According to DFT-PBEsol, orthorhombic LaRh<sub>4</sub>Si<sub>4</sub>Sm (Cmmm) has a mean distance from La to its 16 nearest neighbours of 3.206 Å.